Simulation summary

crystal & case & functional & remark & result \\
\hline
bare Cu(111) surface & reaction [C6H8]H* + RuO4 → [C6H8]ORuO2(OH)* at a full inhibitor layer of 1-hexyne (bound by BuCCH → C6H9* + ½ H2; 6.1 per nm²), 1.48 nm² surface unit cell & r2SCAN+rVV10 & an unconfirmed saddle & r‡(H–O) for the reacting atoms 1.09 Å; r‡(C–O) for the reacting atoms 2.24 Å; r‡(C–H) for the reacting atoms 1.52 Å \\
amorphous SiO$_{2}$ surface with an OH density of 4.1 nm⁻² & reaction O-H* + RuO4 → O-RuO3(OH)* at a full inhibitor layer of benzotriazole (bound by benzotriazole + OH* → C6H4N3* + H2O; 2.1 per nm²), less one molecule per cell,, 1.45 nm² surface unit cell & r2SCAN+rVV10 & one patch of a glass that a learned potential made; the reference layer relaxed to a lower form; the slab has a lower form & shorter of the two H-O distances involved in the reaction at the transition state 1.10 Å; larger reactive H-O separation at the transition state 1.38 Å; r‡(Ru–O) for the reacting atoms 2.40 Å \\
amorphous HfO$_{2}$ surface with an OH density of 6.7 nm⁻² & reaction O-H* + Hf(OtBu)4 → O-Hf(OtBu)3* + tBuOH (Hf(OtBu)4 = tetrakis(tert-butoxo)hafnium) at a full inhibitor layer of bis(dimethylamino)dimethylsilane (bound by SiMe2(NMe2)2 + H* → SiC4H12N* + C2H7N; 1.7 per nm²), less one molecule per cell,, 1.19 nm² surface unit cell & r2SCAN+rVV10 & one patch of a glass that a learned potential made & shorter of the two H-O distances involved in the reaction at the transition state 1.20 Å; larger reactive H-O separation at the transition state 1.23 Å; shorter of the two Hf-O distances involved in the reaction at the transition state 2.13 Å; larger reactive Hf-O separation at the transition state 2.50 Å \\
a-Si$_{3}$N$_{4}$ surface bearing 4.3 NH$_{2}$ groups and 4.3 NH groups per nm² & reaction N-H* + Hf(NO3)4 → N-Hf(NO3)3* + HNO3 at a full inhibitor layer of acetic acid (bound by AcOH + NH2* → C2H3O2* + NH3; 4.3 per nm²), less one molecule per cell,, 1.16 nm² surface unit cell & r2SCAN+rVV10 & one patch of a glass that a learned potential made; the slab has a lower form & r‡(H–O) for the reacting atoms 1.12 Å; r‡(Hf–N) for the reacting atoms 2.21 Å; r‡(N–H) for the reacting atoms 1.47 Å; shorter of the two Hf-O distances involved in the reaction at the transition state 2.38 Å; larger reactive Hf-O separation at the transition state 3.31 Å \\